crystal & space group & case & theory & remark & result \\
\hline
nickel monosilicide & Pnma & chlorine at an interstitial site (Cl$_\text{i}$), most stable site, Cl takes a site of Si and pushes that atom out, Cl next to 6 Ni and 3 Si, one Si atom moved from its own site to a site of Ni, host Ni displaced off the lattice sites & DFT-r2SCAN & rough, from a coarse k-mesh & relaxation volume 24.7 Å³ \\
tantalum phosphide & I4$_1$md & isolated [110] wire in vacuum, 0.92 nm in diameter,, modeled as a periodic Ta$_{10}$P$_{10}$ cell of 20 atoms & DFT-r2SCAN & - & share of the bulk's bonds lost in the ideal cut (bonds of up to 3.03 Å) 23 %; share of undercoordinated atoms in the ideal cut 70 % \\
gaseous BF(NH2)2 & - & name: diaminofluoroborane & CCSD(T)//ωB97X-D3(BJ) & - & vertical ionization energy 9.88 eV \\
one excess Cs atom in organosilicate low-k dielectric (SiCOH) with 1/4 of bridges as CH$_2$ & - & charge state +1, E$_F$ at midgap, averaged over the lowest-energy site of each cell & r²SCAN+rVV10 on r²SCAN geometries & not checked against measurements; the glass is a bond-switching model & solution energy (against bulk Cs) -2.10 eV; solution energy (against a free Cs atom) -2.87 eV \\
gaseous Os(OH)2⁻ & - & quartet, anion of: dihydroxoosmium & ωB97M-V//ωB97X-D3(BJ) & the doublet is spin-contaminated, so the true gap may differ much & electronic energy of the doublet relative to the quartet 0.48 eV \\
ZnInGaO4 & R3m & Re on Ga's site & DFT-HSE06 & - & distance from the Re atom to its nearest neighbour, O (charge +1) 1.90 Å; displacement of the Re atom from the lattice site (charge +1) 0.16 Å; distance from the Re atom to its nearest neighbour, O (charge 0) 1.99 Å; displacement of the Re atom from the lattice site (charge 0) 0.26 Å \\
pristine Cu(111) & - & reaction Hacac → C5H7O2* + H* (by C-H scission; Hacac = acetylacetone (enol)), 0.88 nm² supercell & r²SCAN+rVV10 & this method missed its lab check on barriers & activation barrier (from the adsorbed state) 0.88 eV; transition-state energy (relative to the separated reactants) 0.07 eV \\
amorphous HfO2 with 6.7 OH per nm² & - & reaction HfCp2Cl2 → Hf(C5H5)2Cl* + Cl* (HfCp2Cl2 = dichlorobis(cyclopentadienyl)hafnium), 1.19 nm² cell, gas at 10 Pa & transition-state theory on HSE06-D3(BJ)//r²SCAN+rVV10 & r2SCAN+rVV10 missed its lab check on sticking probabilities; a lower path may exist; one patch of a glass that a learned potential made; the product can fall back, so it assumes a further step that takes 1 s & log10 of the net rate per site in s⁻¹, ignoring competing reactions (150 °C) -1.1; log10 of the net rate per site in s⁻¹, ignoring competing reactions (250 °C) -1.1; log10 of the net rate per site in s⁻¹, ignoring competing reactions (350 °C) -1.9; log10 of the net rate per site in s⁻¹, ignoring competing reactions (450 °C) -3.7 \\
tantalum nitride & P-6m2 & isostructural with WC, tensile axis [2-1-10], superposed isotropic tensile stress held at 2 GPa, remaining stresses relaxed, stress and strain with respect to the hydrostatically expanded crystal & DFT-r2SCAN & - & transverse strain (along [0001], at 30% tensile strain) -3.0 % \\
the aqueous oxidation of the Ge-H bond of GeH(GeH3)2-H (a cluster model of germanium) by H2SO5 & - & 3 further explicit waters, etchant at 1 mol/L, its parts already together, one-step oxidation & ωB97M-V/C-PCM//B3LYP-D4 & this method missed its lab check; B3LYP-D4 and ωB97M-V disagree, so the saddle may be misplaced; probably too high, as this functional overestimates saddles with a long O-O bond; ωB97M-V's barriers for Ge and SiGe are far above those from measured etch rates & Gibbs energy barrier at 25 °C (largest rise from the reactants or any minimum reached first) 150.0 kJ/mol; log10 of the Eyring rate per bond in s⁻¹ (25 °C, 1 mol/L of preassociated etchant) -13.5 \\
H interstitial in an amorphous Ga-Zn mixed oxide (Ga:Zn = 1:2 by moles of metal) & - & - & DD-PBE0 & a learned potential made the glass; not checked against measurements & standard deviation over samples of the transition level (+1/-1, between each charge's most stable site, counting only the hydride at -1) 0.22 eV; standard deviation over samples of the transition level (+1/-1, between each charge's most stable site) 0.22 eV \\
Ru(0001), with a full layer of H in fcc hollows & - & surface Ru atom (bonded to 2 H and 9 Ru, and to O of the adsorbate; level with the adsorbate-free surface's top heavy atom) beside reacted AlMe2(OiPr) (split into C4H10AlO (on Ru) and CH4 (with H from the slab, with no bond to the surface)), coverage 0.99 per nm² & PBEsol ΔSCF on r²SCAN+rVV10 geometries & its lab check passed, but had no case like this; other products may be lower & core-level Ru 3d5/2 binding energy (from the Fermi level, calibrated to one measured line) 279.97 eV; core-level Ru 3d5/2 binding-energy shift (relative to the substrate's own line) -0.02 eV \\
cleavage of the Pt(CO)$_3$–CO bond in gas-phase Pt(CO)$_4$ & - & - & B2GP-PLYP-D3(BJ)//ωB97X-D3(BJ) & not checked against measurements & bond dissociation energy at 0 K 0.74 eV \\
gaseous P(NMe2)2 & - & name: bis(dimethylamido)phosphorus & ωB97M-V without VV10//ωB97X-D3(BJ) & not checked against measurements & mean static electronic polarizability 15.3 Å³ \\
interstitial O near the a-HfO$_2$/a-In$_3$GaZn$_2$O$_8$ interface & - & 5.8 Å into the amorphous In3GaZn2O8 from interface 2, bonded to 1 O at charge +2, bonded to 1 Ga + 2 In + 1 Zn at charge -2 & HISS & one site in one model; a metastable level in HSE06; the glass itself may hold the carrier; the defect moves or rebonds away from this site; the same calculation in HSE06 missed its lab check & transition level above valence band of amorphous In3GaZn2O8 (0/-1) 2.42 eV \\
clean cobalt (0001) surface & - & ordered monolayer of the thiol C4H10S (R-SH → RS* + ½ H2, R = butyl), 3.81 × 10¹⁴ molecules/cm², 1 per cell & rev-vdW-DF2 & not checked against measurements; uncertain by about 0.2 μB & change in the ferromagnetic slab's spin moment on coating -0.6 μB per molecule \\
2H-WS2 (P63/mmc) with Nb on 12.5% of the W sites (2.3×10²¹ cm⁻³) & - & bulk layered crystal, periodic array of neutral dopants, at the undoped r2SCAN+rVV10 lattice & r²SCAN on r²SCAN+rVV10 geometries & the same calculation in HSE06 missed its lab check & change from spin-orbit coupling in the optical effective mass (undoped host with as many holes in rigid bands) 0.0 % \\
β-Si$_3$N$_4$(0001) bearing 6.0 NH$_2$ groups and 6.0 NH groups per nm² & - & reaction N-Ti(NMe2)3* + NH3 → N-Ti(NH2)(NMe2)2* + HNMe2 (co-reactant's ligand exchange; following N-H* + Ti(NMe2)4 → N-Ti(NMe2)3* + HNMe2; the grafted Ti is bonded to one NH of the surface), 1.50 nm² surface cell & r²SCAN+rVV10 & not checked against measurements & adsorption energy before reaction (negative if bound) -0.43 eV; reaction energy (from the separated reactants to the separated products) 0.01 eV; reaction energy (from the separated reactants to the adsorbed products, before desorption) 0.19 eV \\
an isolated pair of neutral O and Mo atoms & - & lowest electronic state found, positive if the Mo end is positive & scalar-relativistic r²SCAN & - & dipole moment (1 Å apart) -2.75 D; dipole moment (1.1 Å apart) -1.90 D; dipole moment (1.2 Å apart) -0.96 D; dipole moment (1.3 Å apart) -0.24 D; dipole moment (1.4 Å apart) 0.55 D; dipole moment (1.5 Å apart) 1.33 D \\
the reaction Ti(NH2)(Cp)* → TiCp(NH)* + H* on N/Ti-terminated TiN(100) & - & - & harmonic transition-state theory on RPBE//rev-vdW-DF2 & - & log10 of the forward rate constant in s⁻¹ (200 °C) 2.8; log10 of the forward rate constant in s⁻¹ (300 °C) 4.5; log10 of the forward rate constant in s⁻¹ (400 °C) 5.8; log10 of the backward rate constant in s⁻¹ (300 °C, per site at unit coverages) 7.0 \\
HCl adsorbed on AlN(0001), with NH2 on three in four of the top Al atoms and NH3 on the rest & - & coverage 1.00 per nm², intact & r²SCAN+rVV10 & the slab has an unscreened polarization field; at best metastable, as a reacted form is lower in r2SCAN+rVV10 & net Bader charge on the adsorbate -0.01 e; vacuum level shift on adsorption -0.33 eV \\
M-phase (P21/c) ZrO$_2$ (110) film with 8 layers of metal ions and vacuum on both sides & - & 3 O per face in a 39 Å² surface unit cell, each replaced with 2 F & r²SCAN+rVV10 & the same calculation in HSE06 missed its lab check; the k-mesh can miss a band edge & ionisation energy (from the bulk band edge, mean of both faces) 9.72 eV \\
Te-substituted Si$_3$Ge (P-4m2, 12.5% of the Ge sublattice, dopant concentration 1.5×10²¹ cm⁻³) & - & ordered alloy, periodic dopants in charge state q = 0, undoped lattice parameters from r2SCAN, w/o SOC & TASK on r²SCAN geometries & not checked against measurements & shift on doping of the lowest level into which the conduction band edge splits -0.648 eV; spectral weight of the lowest level into which the conduction band edge splits 79 %; shift on doping of the second-lowest level into which the conduction band edge splits 0.278 eV; spectral weight of the second-lowest level into which the conduction band edge splits 17 % \\
amorphous In-Ga-Zn oxide (In:Ga:Zn = 1:1:4) & - & O atom (bonded to 1 Ga and 3 Zn; 3.17 Å from the defect) at interstitial H (charge -1; as H on metal; nearest metals Zn at 1.7 Å, In at 2.0 Å, Zn at 2.4 Å, Zn at 3.1 Å and Ga at 3.3 Å) & DFT-r2SCAN & such values missed their lab check; a learned potential made the glass; usually not the lowest form at this charge & quadrupole coupling C_Q of ¹⁷O 2.36 MHz; field-gradient asymmetry η 0.44 \\